DFT results

Formula & Space group & Case & Functional & Remark & Result \\
\hline
Ir2La3 & R-3, #148 & neutral La vacancy defect, 3a site (0, 0, 0), La-rich conditions & r2SCAN & - & E_f 0.7 eV \\
LiAuF4 & C2/c & O on F's site, site 8f at 0.11 0.1 0.68 & HSE06 & - & (+/0) charge transition level above the VBM 0.47 eV; (+/0) charge transition level below the CBM 3.87 eV; (0/−) charge transition level above the VBM 3.81 eV; (0/−) charge transition level below the CBM 0.53 eV \\
β-Ga2O3 & - & Ga-N pair (Ga(i)–N(O)) & HSE06 & - & M_tot (q = +2) 0 μ_B; M_tot (q = 0) 0 μ_B \\
wurtzite GaN & - & Cr interstitial & r²SCAN with HSE06 band edges & further charges may be stable & FWHM at room temperature of the luminescence from hole capture by a centre of charge +2 0.54 eV \\
4H-SiC & P63mc, #186 & Ga-F pair (Ga(Si)–F(C)) & HSE06 & - & binding energy of the complex (positive = bound) for Fermi energy at the valence band edge 2.09 eV; binding energy of the complex (positive = bound) for Fermi energy at mid-gap 1.40 eV; binding energy of the complex (positive = bound) for Fermi energy at the conduction band edge 0.94 eV; binding energy of the complex (positive = bound) for neutral defects 3.98 eV \\
ordered Zr0.75Ti0.25O2 & I-42m, #121 & N replacing O, 8i site at (0.22, 0.22, 0.41) & r²SCAN with HSE06 band edges & - & (3+/2+) charge transition level above the VBM 1.89 eV; (3+/2+) charge transition level below the CBM 3.24 eV \\
SnAu3P7 & P21/m, #11 & Sn vacancy defect & r²SCAN with HSE06 band edges & further charges may be stable & unpaired electron number in the q = -2 state 0.00; unpaired electron number in the q = -3 state 1; unpaired electron number in the q = -4 state 0.00 \\
In3BiTe & P21/m & (001) surface, ending in In over Te & r²SCAN+rVV10 & - & outward shift δz of outer In atoms with respect to mid-slab -0.40 angstrom \\